Calculated properties

Within r²SCAN, the (11-20) surface of delafossite PdCoO2 [R-3m] (5.6 Å film) (remark: doubtful: it includes the strain energy of another functional's geometry) is found to have an E_surf of 1.89 J m⁻².
Within MACE-MPA-0+D3(BJ) (machine-learned potential), a two-dimensional crystal of SnGeS2Se2 [Pm] (2 ML) is found to have a cleaving energy of 0.41 J m⁻².
Within HSE03, Sc2In2GaN5 (scandium indium gallium nitride) [Cm] is found to have a calculated widest DOS gap near the Fermi level EF of 2.557 eV and a calculated energy separation between the highest filled and lowest empty states of 2.557 eV.
Within PBE, a slab cut parallel to the (11-20) plane of In2GaAs3 (indium gallium arsenide) (approximately 11 Å thick, {110} in cubic notation, with nitrogen replacing the outermost arsenic) is found to have a conduction band minimum below the vacuum level of 4.58 eV.
Within HSE06@PBE, a neutral Te interstitial in Cd3Zn3Se2Te4 [P3m1] (36-atom cell) is found to have a calculated widest DOS gap near the Fermi level EF of 1.241 eV and a calculated energy separation between the highest filled and lowest empty states of 1.241 eV.
the (100) FeTeS surface [Pmn21] (thickness t = 7.2 Å) was studied in PBEsol (remark: doubtful), where its workfunction equals 4.86 eV.
Within PET-OMat-S+D3(BJ) (machine-learned potential), the (100) facet of In2GaSb3 (indium gallium antimonide) [I-4m2] (thickness t = 9.0 Å) is found to have an E_surf of 0.56 J m⁻².
Within PBE, a slab cut parallel to the (110) plane of Na2HgO2 (sodium mercury oxide) (thickness of about 7 Å, with substitution of the outermost Hg by Ca) is found to have a conduction band minimum below the vacuum level of 1.79 eV.